| compound | space group | functional | remark | excess enthalpy over a mechanical mixture of C2/m Rb2Li2ThO4 and C2/m Rb2Ag2ThO4 [meV atom⁻¹] |
|---|---|---|---|---|
| ThAgLiRb2O4 | Cm | HSE12 | doubtful: the cell and its end members may not have kept one structure | 27.43 |